Calculated properties

Compound  Space group  System  Functional  Remark  Result  lab value
SnZrTh  I4/mmm  -  r2SCAN+rVV10  -  net magnetization 0.0 μB/atom  -
In2Ni  Fm-3m  -  r2SCAN+rVV10  -  theoretical bandgap 0.0 eV  -
GaN grown at 950 °C with anion share 1, incorporating 15% AlN and 10^16.2 magnesium atoms per cm³  -  -  VASP (PBEsol)  -  EA − EV 0.223 eV  -
Zn2CuRh  P4/mmm  (111)-oriented surface  RPBE  relaxed again to a volume 12% larger than its try's  energy of carbon adsorption with the revised Perdew–Burke–Ernzerhof (RPBE) functional 3.54 eV; ΔE_CH3* (RPBE) 0.98 eV; RPBE adsorption energy difference ΔE_C − ΔE_CH3 2.57 eV  -
rock salt lanthanum monosulfide  -  (100)-oriented surface  r2SCAN+rVV10  -  electron work function 2.1 eV  LaS (phase not stated): work function = 3.73 eV (1500 K, thermionic emission)
CrInO4Cl  P4/n  (001)-oriented surface  HSE06, with the vacuum from r2SCAN+rVV10  -  IP (HSE06) 9.14 eV; HSE06 electron affinity 5.61 eV  -
Sn4As3  R-3m  (10-17)-oriented surface  r2SCAN+rVV10  -  surface formation energy 0.5 J m-2  -
BaLa2ZnO5  I4/mcm  interstitial O  r²SCAN  -  binding energy (BE) of one additional O atom -0.69 eV; volume occupied by a single inserted O atom 9.6 Å³; change in total magnetic moment of the cell on adding one O atom 0.00 Bohr magnetons  -
Rh3Ru3K2P5  I-4m2  (001)-oriented surface, terminated at a different atomic plane  r2SCAN+rVV10  -  surface formation energy 0.8 J m-2  -
Hf2VIr3  R-3m  -  r²SCAN  -  V/N 16 Å^3/atom  -
CsCl-type RuHf  -  (210)-oriented surface  PBE  -  electron work function 3.8 eV  -
LAU-type SiO2 with 6 S bridges  -  -  PBE perturbation theory  -  refr. index 1.564  -